single adatom of W on Al(111) with one quarter of its top-layer sites taken by Ta; r2SCAN+rVV10 (remark: the added element's arrangement is assumed); closest Al separation at the diffusion saddle point (lowest-barrier hop): 2.35 angstrom; height h at the TS of the most favorable hop, above the top atom of the clean surface: 1.19 angstrom; unsigned Hirshfeld spin moment of the adatom in the transition state for the easiest hop: 1.14 Bohr magnetons